DFT results

When Ga3AlN3Sb [Cm, No. 8] is calculated with PET-MAD-S 1.6 (machine-learned potential), the lowest optical phonon at the zone centre (negative if imaginary) is 109.6 cm⁻¹.

We ran DFT (PBEsol) on MgZn2SSe2 [Imm2, No. 44] and found that its lowest optical phonon at the zone centre (negative if imaginary) is 61.45 cm⁻¹, its mean lattice thermal conductivity at 300 K is 11.21 W/(m K) and its mean lattice thermal conductivity at 300 K with a single isotope of each element is 11.67 W/(m K).

We ran r2SCAN meta-GGA on alpha-AgGaO2 [R-3m, No. 166] (-1% [0001] uniaxial strain) and found that its lowest optical phonon at the zone centre (negative if imaginary) is 84.40 cm⁻¹, its mean lattice thermal conductivity at 300 K is 26.24 W/(m K), its lattice thermal conductivity across the c axis at 300 K is 22.90 W/(m K), its lattice thermal conductivity along the c axis at 300 K is 32.91 W/(m K) and its mean lattice thermal conductivity at 300 K with a single isotope of each element is 26.63 W/(m K).

We ran HSE06 hybrid DFT on AlBiO3 [C2/m, No. 12] (-1% (001) biaxial strain) and found that its lowest optical phonon at the zone centre (negative if imaginary) is 74.00 cm⁻¹.

We ran PET-MAD-S 1.6 (machine-learned potential) on NaRa2O6I [Fm-3m, No. 225] and found that its lowest optical phonon at the zone centre (negative if imaginary) is 89.15 cm⁻¹.

We ran MACE-MPA-0 (machine-learned potential) on Cu2NiPt [P4/mmm, No. 123] (in the unit cell of Cu2NiCo) and found that its lowest optical phonon at the zone centre (negative if imaginary) is 162.0 cm⁻¹.

We ran MACE-MPA-0 (machine-learned potential) on PtNi2Ge4 [R-3m] and found that its lowest optical phonon at the zone centre (negative if imaginary) is 66.64 cm⁻¹.

We ran DFT (PBEsol) on Rb6Te2SeS [P3] and found that its lowest optical phonon at the zone centre (negative if imaginary) is 49.75 cm⁻¹, its mean electronic relative permittivity is 3.971, its long-wavelength refractive index (mean over directions) is 1.993 and its birefringence (extraordinary less ordinary index) is 0.118.

We ran PET-OMat-S (machine-learned potential) on CdHg4Se3Te2 [Imm2, No. 44] (+1.6% (001) biaxial strain) and found that its lowest optical phonon at the zone centre (negative if imaginary) is 20.43 cm⁻¹.

When GdTeCl [P4/nmm, No. 129] is calculated with SevenNet-l3i5 (machine-learned potential), the lowest optical phonon at the zone centre (negative if imaginary) is 40.46 cm⁻¹.

We ran MACE-MPA-0+D3(BJ) (machine-learned potential) on In3Ga2P3As2 [Imm2, No. 44] (+2% (001) biaxial strain) and found that its lowest optical phonon at the zone centre (negative if imaginary) is 54.09 cm⁻¹.

When Mg2SeTe [I-42d, No. 122] is calculated with DFT (PBEsol), the lowest optical phonon at the zone centre (negative if imaginary) is 58.58 cm⁻¹, the mean lattice thermal conductivity at 300 K is 7.242 W/(m K), the lattice thermal conductivity across the c axis at 300 K is 7.288 W/(m K), the lattice thermal conductivity along the c axis at 300 K is 7.151 W/(m K) and the mean lattice thermal conductivity at 300 K with a single isotope of each element is 7.480 W/(m K).